| crystal | space group | case | method | remark | isotropic ³¹P hyperfine coupling constant [MHz] | ³¹P anisotropic hyperfine coupling constant b (A∥ = a + 2b) [MHz] |
|---|---|---|---|---|---|---|
| cubic GaP | - | gallium–phosphorus divacancy (V_Ga–V_P), charge -1, spin 1/2, about Cs symmetry, nucleus: P with 4 Ga at 2.36 to 2.37 Å, 5.84 Å from the atom with the most spin, mean of 2 alike | r²SCAN on HSE06 geometries | this charge is never the stable one; the isotropic part lacks core polarization | 24.9 | 2.92 |
| 4H-SiC | - | phosphorus substituting for silicon neighboring a hydrogen interstitial defect (P_Si–Hᵢ), 4H polytype, charge +1, spin 1/2, on the hexagonal site of Si, about C3v symmetry, nucleus: P with 1 H at 1.75 Å and 3 C at 1.77 Å, part of the defect and with the most spin | DD-PBE0 on HSE06 geometries | this charge is never the stable one; the isotropic part lacks core polarization | 397 | 189 |
| cubic InP | F4̄3m, #216 | native phosphorus interstitial (Pᵢ), charge 0, spin 1/2, about Cs symmetry, nucleus: P with 1 P at 2.13 Å and 3 In at 2.45 to 2.94 Å, part of the defect and with the most spin | r²SCAN on HSE06 geometries | the isotropic part lacks core polarization | 107 | 187 |
| alpha-quartz SiO₂ | - | phosphorus substituting for oxygen (P_O), charge 0, spin 1/2, about C1 symmetry, nucleus: P with 2 Si at 2.16 to 2.17 Å, part of the defect and with the most spin | HSE06 hybrid DFT | the isotropic part lacks core polarization | 135 | 282 |
| beta-Si₃N₄ | - | phosphorus substituting for silicon neighboring phosphorus substituting for silicon (P_Si–P_Si), charge -1, spin 1/2, about C1 symmetry, nucleus: P with 4 N at 1.54 to 1.70 Å, part of the defect, 4.57 Å from the atom with the most spin | DD-PBE0 on HSE06 geometries | this charge is never the stable one; the isotropic part lacks core polarization | -0.24 | 0.27 |